Simulation summary

BiWSc₂O₈(010) surface (space group Cmmm), 3.4 Å film
functional: HSE06
density of states within about 0.2 eV of the Fermi level: 0.064 states/eV per atom

Ni₅Ta₂(010) surface (space group Ibam), 10.9 Å film
functional: PBEsol
density of states within about 0.2 eV of the Fermi level: 0.906 states/eV per atom

Al₃AgTi₂(010) surface (space group Cmmm), 18.6 Å film
functional: PBEsol
density of states within about 0.2 eV of the Fermi level: 0.648 states/eV per atom

CaAu2Al (space group R-3m), (11-20) surface, 4.5 Å film
functional: r²SCAN+D3(BJ)-ATM
remark: doubtful
density of states within about 0.2 eV of the Fermi level: 0.297 states/eV per atom